Calculated properties

Hf0.5Zr0.5O2/SiO2 on Si(001), O atom (bonded to 2 Si at 1.64 Å with an angle of 164°; 2.4 Å into the amorphous SiO2 from the Si/SiO2 interface at the channel's upper face) in a stack; r2SCAN ΔSCF on HSE06 geometries (remark: atoms' shifts narrowly missed their lab check; one small model of the interface); core-level O 1s binding-energy shift (relative to the mean line inside the amorphous SiO2 on the channel's upper face) 0.09 eV
amorphous ternary oxide containing gallium and zinc in a mole ratio of 5 to 1, O atom (neighbours Ga at 1.85 Å (which has 5 O), Ga at 1.89 Å (5 O), Ga at 1.89 Å (5 O); 3.82 Å from the defect) at an O vacancy holding one H (charge -1; as H on metal; the missing O was bonded to 2 Ga and 1 Zn; nearest metals Ga at 1.2 Å, Ga at 1.8 Å, Zn at 2.5 Å, Ga at 3.3 Å and Ga at 3.3 Å); HSE06 ΔSCF on r2SCAN geometries (remark: not checked against measurements; a learned potential made the glass; metals trap two of the electrons, and in HSE06 such forms are almost never as stable as charge +1; without the cell's charged background, about 0.2 eV higher per unit of positive charge); core-level O 1s binding-energy shift (relative to its element's mean in the defect-free film) -0.21 eV
clean CoSi₂(111) with the surface stacking sequence Si/Co/Si, O atom (bonded to C; one of 5 alike) of intact adsorbed Mo(CO)6, adsorption density 0.91 nm⁻²; r2SCAN ΔSCF on r2SCAN+rVV10 geometries (remark: not checked against measurements; at best metastable, as a reacted form is lower); core-level O 1s binding-energy shift (relative to O bonded to C in gaseous hexacarbonylmolybdenum, after adding the adsorbate-free surface's work function) -1.19 eV; initial-state part of the O 1s shift (relative to O bonded to C in gaseous hexacarbonylmolybdenum, after adding the adsorbate-free surface's work function) 0.72 eV; final-state (screening) part of the O 1s shift (relative to O bonded to C in gaseous hexacarbonylmolybdenum, after adding the adsorbate-free surface's work function) -1.91 eV
Si2N2O (space group Cmc21), F on O's site next to O on N's site, charge -2, atom: O with 2 Si at 1.60 to 1.76 Å, 2.4 Å from the defect; r2SCAN ΔSCF (remark: such values missed their lab check); core-level O 1s binding-energy shift (relative to the perfect crystal) -2.63 eV; initial-state part of the O 1s shift (relative to the perfect crystal) -2.32 eV; final-state (screening) part of the O 1s shift (relative to the perfect crystal) -0.31 eV
amorphous InGaZnO₄, O atom (neighbours Ga at 1.89 Å (which has 4 O), Zn at 1.98 Å (4 O), Zn at 2.07 Å (4 O), In at 2.24 Å (5 O); 3.23 Å from the defect) at an O vacancy (charge +2; the missing O was bonded to 1 In, 1 Ga and 1 Zn; nearest metals Zn at 2.0 Å, Ga at 2.3 Å, In at 2.5 Å, Ga at 3.1 Å and Ga at 3.3 Å); r2SCAN ΔSCF (remark: not checked against measurements; a learned potential made the glass; without the cell's charged background, about 0.2 eV higher per unit of positive charge); core-level O 1s binding-energy shift (relative to its element's mean in the defect-free film) 0.78 eV
amorphous multicomponent oxide with In, Ga and Zn cations in a mole ratio of 1:1:4, O atom (neighbours In at 2.15 Å (which has 6 O), In at 2.19 Å (6 O), In at 2.36 Å (6 O), Zn at 2.39 Å (5 O)), defect-free quenched configuration #4; LAK ΔSCF on r2SCAN geometries (remark: not checked against measurements; a learned potential made the glass); core-level O 1s binding-energy shift (relative to its element's mean in the defect-free film) -0.17 eV
model 2 of the amorphous SiO₂/amorphous InGaZnO₄ heterostructure, O atom (bonded to 1 W at 1.74 Å and 1 Ga at 2.01 Å with an angle of 140°; bonded to the added W; 6.1 Å into the amorphous InGaZnO4 from the interface) at W on Ga's site with added H (charge +4; 5.9 Å into the amorphous InGaZnO4 from the interface) in a stack; PBEsol ΔSCF on HSE06 geometries (remark: atoms' shifts narrowly missed their lab check; one small model of the interface; includes a wider rearrangement of the stack); core-level O 1s binding-energy shift (relative to the same atom without the defect) 1.01 eV; initial-state part of the O 1s shift (relative to the same atom without the defect) 1.23 eV; final-state (screening) part of the O 1s shift (relative to the same atom without the defect) -0.22 eV
adsorbate-free W(110), O atom (bonded to H and C, and to W of the surface) of intact adsorbed EtOH, adsorption density 0.88 nm⁻²; RPBE ΔSCF on r2SCAN+rVV10 geometries (remark: not checked against measurements); core-level O 1s binding-energy shift (relative to O bonded to H and C in gaseous EtOH, after adding the adsorbate-free surface's work function) -0.52 eV
amorphous multicomponent oxide with In, Ga and Zn cations in a mole ratio of 10:1:1, O atom (neighbours In at 2.03 Å (which has 6 O), In at 2.04 Å (6 O), In at 2.05 Å (6 O); 3.25 Å from the defect) at interstitial H (charge -1; as H on metal; nearest metals In at 1.8 Å, In at 2.1 Å, Ga at 2.9 Å, In at 3.6 Å and In at 3.7 Å); LAK ΔSCF on r2SCAN geometries (remark: not checked against measurements; a learned potential made the glass; usually not the lowest form at this charge; without the cell's charged background, about 0.2 eV higher per unit of positive charge); core-level O 1s binding-energy shift (relative to its element's mean in the defect-free film) -0.87 eV
amorphous multicomponent oxide with In, Ga and Zn cations in a mole ratio of 2:1:1, O atom (neighbours Zn at 1.90 Å (which has 4 O), Zn at 1.96 Å (4 O), In at 2.15 Å (5 O), In at 2.51 Å (6 O); 2.7 Å from the defect) at an O vacancy holding one H (charge +1; as H on metal; the missing O was bonded to 3 In and 1 Zn; nearest metals In at 1.9 Å, In at 2.5 Å, Zn at 2.6 Å, In at 2.7 Å and In at 3.3 Å); LAK ΔSCF on r2SCAN geometries (remark: not checked against measurements; a learned potential made the glass; includes a lasting rearrangement of the glass; without the cell's charged background, about 0.2 eV higher per unit of positive charge); core-level O 1s binding-energy shift (relative to its element's mean in the defect-free film) 0.08 eV
Si(111)–SiO₂ interface, O atom (bonded to 2 Si at 1.60 Å with an angle of 134°; 3.0 Å from the defect's centre; 5.2 Å into the amorphous SiO2 from the interface) at interstitial H (charge -1; 6.0 Å into the amorphous SiO2 from the interface) in a stack; HSE06 ΔSCF (remark: atoms' shifts narrowly missed their lab check; one small model of the interface); core-level O 1s binding-energy shift (relative to the mean line inside the amorphous SiO2 without the defect) -0.84 eV
hexagonal lanthana (space group No. 164), Ge at the La position (Ge(La)), charge -1, atom: O with 1 Ge at 1.91 Å and 3 La at 2.48 to 2.62 Å, 1.9 Å from the defect; HSE06 ΔSCF on r2SCAN geometries (remark: such values missed their lab check); core-level O 1s binding-energy shift (relative to the same site in the perfect crystal) 0.36 eV; core-level O 1s binding-energy shift (relative to the mean over O's sites in the perfect crystal) 0.49 eV
amorphous multicomponent oxide with In, Ga and Zn cations in a mole ratio of 1:3:2, O atom (of a hydroxyl; neighbours Zn at 2.13 Å (which has 4 O), In at 2.24 Å (5 O), In at 2.31 Å (5 O); H at 0.974 Å; 0.97 Å from the defect) at interstitial H (charge -1; as a hydroxyl; nearest metals Zn at 2.6 Å, In at 2.6 Å, In at 2.7 Å, Ga at 3.0 Å and Ga at 3.1 Å); HSE06 ΔSCF on r2SCAN geometries (remark: a learned potential made the glass; metals trap two of the electrons, and in HSE06 such forms are almost never as stable as charge +1; without the cell's charged background, about 0.2 eV higher per unit of positive charge); core-level O 1s binding-energy shift (relative to its element's mean in the defect-free film) 1.27 eV
amorphous multicomponent oxide with In, Ga and Zn cations in a mole ratio of 1:2:1, O atom (neighbours Ga at 1.85 Å (which has 4 O), Ga at 1.97 Å (5 O), In at 2.10 Å (5 O)), defect-free quenched configuration #2; r2SCAN ΔSCF (remark: not checked against measurements; a learned potential made the glass); core-level O 1s binding-energy shift (relative to its element's mean in the defect-free film) 0.28 eV
α-cristobalite SiO2(101) with 4.9 single silanols per nm², O atom (in a molecule with no bond to the surface; bonded to C; accepting 2 H bonds from O) of intact adsorbed acetic acid, coverage 0.61 per nm²; HSE06 ΔSCF on r2SCAN+rVV10 geometries (remark: not checked against measurements); core-level O 1s binding-energy shift (relative to O bonded to C in gaseous AcOH) 0.09 eV
amorphous Ga-Zn oxide (Ga:Zn = 1:2), O atom (of a hydroxyl; neighbours Ga at 1.89 Å (which has 4 O), Ga at 2.05 Å (5 O); H at 1.008 Å; 1.01 Å from the defect) at interstitial H (charge -1; as a hydroxyl; nearest metals Ga at 2.3 Å, Ga at 2.5 Å, Ga at 2.6 Å, Zn at 3.1 Å and Zn at 3.1 Å); r2SCAN ΔSCF (remark: a learned potential made the glass; metals trap two of the electrons, and in HSE06 such forms are almost never as stable as charge +1; without the cell's charged background, about 0.2 eV higher per unit of positive charge); core-level O 1s binding-energy shift (relative to its element's mean in the defect-free film) 1.28 eV
alpha-aluminum oxide, vacancy on the O sublattice (V(O)), charge +2, atom: O with 4 Al at 1.87 to 1.97 Å, 2.4 Å from the defect; HSE06 ΔSCF on r2SCAN geometries (remark: such values missed their lab check); core-level O 1s binding-energy shift (relative to the perfect crystal) 1.04 eV
amorphous In-Ga-Zn oxide (In:Ga:Zn = 1:1:2), O atom (of a hydroxyl; neighbours Ga at 1.88 Å (which has 4 O), Zn at 2.04 Å (4 O); H at 0.981 Å; 0.98 Å from the defect) at interstitial H (charge +1; as a hydroxyl; nearest metals Ga at 2.3 Å, Zn at 2.4 Å, Ga at 2.7 Å, Zn at 2.9 Å and Ga at 3.6 Å); r2SCAN ΔSCF (remark: a learned potential made the glass; without the cell's charged background, about 0.2 eV higher per unit of positive charge); core-level O 1s binding-energy shift (relative to its element's mean in the defect-free film) 1.41 eV
amorphous ternary oxide containing gallium and zinc in a mole ratio of 1 to 1, O atom (neighbours Ga at 1.85 Å (which has 4 O), Ga at 1.94 Å (5 O), Ga at 2.01 Å (5 O)), defect-free quenched configuration #2; HSE06 ΔSCF on r2SCAN geometries (remark: not checked against measurements; a learned potential made the glass); core-level O 1s binding-energy shift (relative to its element's mean in the defect-free film) 0.00 eV
adsorbate-free Al(111), O atom (in C8H10O2Ru; bonded to C; one of 2 alike) of the adsorbed product of the step Ru(dmbd)(CO)3 → Ru(dmbd)(CO)2* + CO* (dmbd = 2,3-dimethylbutadiene), adsorption density 0.91 nm⁻²; r2SCAN ΔSCF on r2SCAN+rVV10 geometries (remark: not checked against measurements; the product may have lower forms); core-level O 1s binding-energy shift (relative to O bonded to C in gaseous Ru(dmbd)(CO)3, after adding the adsorbate-free surface's work function) -2.24 eV; initial-state part of the O 1s shift (relative to O bonded to C in gaseous Ru(dmbd)(CO)3, after adding the adsorbate-free surface's work function) 0.13 eV; final-state (screening) part of the O 1s shift (relative to O bonded to C in gaseous Ru(dmbd)(CO)3, after adding the adsorbate-free surface's work function) -2.37 eV
amorphous multicomponent oxide with In, Ga and Zn cations in a mole ratio of 2:1:2, O atom (neighbours Ga at 1.83 Å (which has 4 O), Zn at 1.93 Å (3 O), In at 2.16 Å (6 O); 3.09 Å from the defect) at an O vacancy holding one H (charge -1; as H on metal; the missing O was bonded to 2 In, 1 Ga and 1 Zn; nearest metals Zn at 1.9 Å, In at 2.0 Å, In at 2.5 Å, Ga at 2.6 Å and Zn at 3.2 Å); HSE06 ΔSCF on r2SCAN geometries (remark: not checked against measurements; a learned potential made the glass; metals trap two of the electrons, and in HSE06 such forms are almost never as stable as charge +1; without the cell's charged background, about 0.2 eV higher per unit of positive charge); core-level O 1s binding-energy shift (relative to its element's mean in the defect-free film) 0.04 eV
amorphous ternary oxide containing indium and zinc in a mole ratio of 5 to 1, O atom (of those within 4 Å) whose 1s level changes most at an O vacancy (charge +2); r2SCAN ΔSCF (remark: not checked against measurements; a learned potential made the glass; without the cell's charged background, about 0.2 eV higher per unit of positive charge; some sites aren't minima in HSE06; some sites include a lasting rearrangement of the glass); core-level O 1s binding-energy shift (relative to its element's mean in the defect-free film, mean over 8 sites) 0.39 eV; core-level O 1s binding-energy shift (relative to its element's mean in the defect-free film, lowest of 8 sites) -0.21 eV; core-level O 1s binding-energy shift (relative to its element's mean in the defect-free film, highest of 8 sites) 0.79 eV
orthorhombic HfO₂(100) slab supported on non-crystalline SiO₂, O atom (bonded to 2 Si at 1.67 to 1.71 Å and 2 Hf at 2.47 to 2.52 Å; 0.3 Å into the amorphous SiO2 from the interface) in a stack; r2SCAN ΔSCF on HSE06 geometries (remark: atoms' shifts narrowly missed their lab check; one small model of the interface; includes this model's interface dipole); core-level O 1s binding-energy shift (relative to the mean line inside the orthorhombic HfO2) 2.51 eV
SiO2 on the polar faces of Al0.25Ga0.75N, O atom (bonded to 1 Si at 1.62 Å and 1 Al at 1.75 Å with an angle of 125°; 0.9 Å into the amorphous SiO2 from the interface at the metal face (0001) of Al0.25Ga0.75N) in a stack; r2SCAN ΔSCF on HSE06 geometries (remark: atoms' shifts narrowly missed their lab check; one small model of the interface); core-level O 1s binding-energy shift (relative to the mean line inside the amorphous SiO2) -1.09 eV